Q: What does rVV10 give for Cu₂Bi₂O₂SSe (space group P4mm, tetragonal)?
A: The electron effective mass is 0.20 m_e.

Q: What does r2SCAN give for MgHgZn₂Te₄ (space group I4̄, tetragonal)?
A: The ΔEf is -0.59 eV per atom.